Simulation summary

compound	space group	case	functional	lattice energy at the HSE06+MBD level [kJ mol⁻¹]
C4O2S4	P21/c, No. 14	scheme: MBD, parts: molecules	HSE06+MBD (on r2SCAN+rVV10's structures)	73.9